V2AlZn5 in C222, orthorhombic by MACE-MPA-0 (machine-learned potential) (remark: doubtful: the cell and its end members may not have kept one structure) -> formation energy referenced to the I4/mmm phases of VAl3 and VZn3 -19.13 meV atom⁻¹